DFT results

| Crystal | Case | Method | Remark | Energy of mixing from TiSSe and GeSSe as such sheets [meV/atom] |
|---|---|---|---|---|
| GeS4Se4Ti3 | freestanding sheet | DFT-PBEsol | doubtful: the cell and its end members may not have kept one structure | 24.12 |